DFT results

Crystal	Space group	Case	Functional	Remark	Result
InGaAs2	-	recoiling As atom, CuAu-ordered zinc blende structure, bonded to 2 Ga and 2 In, 144-atom cell at 0 K, kicked along [1 -0.15 -0.7], 42° from pointing at a bonded neighbour, on a line that passes 1.1 Å from the As atom 4.2 Å ahead, one trajectory after a recoil of 15.7 eV	r²SCAN molecular dynamics	-	distance of the struck atom from its site (at 676.29 fs) 5.26 Å; distance of the struck atom from its site (at 1013.79 fs) 5.18 Å
baddeleyite-type hafnium oxide	-	mercury-for-hafnium substitution, charge -3, spin 1/2, about C1 symmetry	PBEsol on HSE06 geometries	this charge is never the stable one	net spin on all the Hf atoms 0.14 electrons; net spin on all the Hg atoms 0.39 electrons; net spin on all the O atoms 0.47 electrons
HfSiO4 (hafnium silicate)	I4_1/amd, #141	copper-for-hafnium substitution, charge 0, spin 3/2, about Cs symmetry, nucleus: Hf with 8 O at 2.08 to 2.27 Å, 3.85 Å from the atom with the most spin	PBEsol on HSE06 geometries	a lower, rearranged state exists; the ground state is unsure	net spin on the atom (in its Voronoi cell) -0.005 electrons
a Si vacancy near the interface of Si4O5N2 on Si(001)	-	1.0 Å into the Si from interface 1, at a site bonded to 1 O + 3 Si	DFT-HSE06	one site in one model; this method missed its lab check	vertical level above valence band of Si (charge +1 to 0) 0.69 eV; relaxation energy after the vertical transition (charge +1 to 0) 0.29 eV; vertical level above valence band of Si (charge 0 to +1) 0.09 eV; relaxation energy after the vertical transition (charge 0 to +1) 0.31 eV; mass-weighted displacement ΔQ between the charge states (+1/0) 2.5 amu^½ Å
Al3Hf	I4/mmm, #139	freestanding 1.49-nm-diameter nanowire oriented along the [100] direction, D022 structure, 40 atoms per repeat, as Al30Hf10, 300 K, current along the wire	RPBE on rescaled r²SCAN geometries	not checked against measurements; partly reconstructed from the ideal cut; functionals differ widely on its moments	ballistic conductance (Fermi level shifted by -0.2 eV) 6.75 G₀; ballistic conductance (Fermi level shifted by -0.1 eV) 6.10 G₀; ballistic conductance (Fermi level shifted by +0.1 eV) 6.86 G₀; ballistic conductance (Fermi level shifted by +0.2 eV) 6.82 G₀
Ga2O3 with an amorphous structure	-	O atom (bonded to 3 Ga; 2.71 Å from the defect) (the lower in coupling of 2 such) at interstitial H (charge -1; as H on metal; nearest metals Ga at 1.6 Å, Ga at 2.3 Å, Ga at 3.0 Å, Ga at 3.1 Å and Ga at 3.2 Å)	LAK on r²SCAN geometries	such values missed their lab check; a learned potential made the glass; usually not the lowest form at this charge	quadrupole coupling C_Q of ¹⁷O 4.57 MHz
α-quartz silica	P3_221, #154	sulfur-for-oxygen substitution adjacent to a hafnium-for-silicon substitution, charge +3, spin 1/2, about C1 symmetry, nucleus: O with 2 Si at 1.62 to 1.63 Å, 2.78 Å from the atom with the most spin	r²SCAN on HSE06 geometries	-	quadrupole coupling eQVzz/h of ¹⁷O -5.01 MHz; net spin on the atom (in its Voronoi cell) 0.044 electrons
CoSi2 (cobalt disilicide)	Fm-3m, #225	In randomly substituted for Si, 2.9 per 100 lattice sites, or 4% of the Si sites	DFT-PBEsol	-	root-mean-square displacement of the atoms from their lattice sites 0.08 Å; largest principal strain against the perfect crystal at equal volume (in any cell, uncertain by up to 2 points) 0.9 %
GaN (gallium nitride)	-	lithium-for-gallium substitution adjacent to an iron-for-gallium substitution, charge -2, Cs symmetry, local vibrational mode: the 9th highest of 9, in a phonon gap	DFT-r2SCAN	-	angle of the motion from the c axis (for the defect's Li) 10 degrees
Ir (iridium)	Fm-3m, #225	W impurity on the (111) surface, unreconstructed, with the B step (close-packed, with a triangular microfacet), on the vicinal (332) surface with terraces 12.5 Å wide, one W per 8.1 Å of step, with W in place of a step-edge Ir atom	RPBE on rescaled PBEsol geometries	-	magnetic moment of W 0.0 μB
the reaction CH3NCH* → CH3NC* + H* on Al/Ru-terminated RuAl(110)	-	-	harmonic transition-state theory on RPBE//rev-vdW-DF2	-	log10 of the forward rate constant in s⁻¹ (200 °C) 10.8; log10 of the forward rate constant in s⁻¹ (300 °C) 11.5; log10 of the forward rate constant in s⁻¹ (400 °C) 12.0; log10 of the backward rate constant in s⁻¹ (300 °C, per site at unit coverages) 7.0
amorphous indium gallium oxide with an atomic In:Ga ratio of 1:2	-	O atom (bonded to 3 Ga; 3.18 Å from the defect) at interstitial H (charge +1; as a hydroxyl; nearest metals Ga at 2.2 Å, Ga at 2.4 Å, Ga at 2.5 Å, In at 2.9 Å and Ga at 3.3 Å)	HSE06 on r²SCAN geometries	such values missed their lab check; a learned potential made the glass	quadrupole coupling C_Q of ¹⁷O 5.14 MHz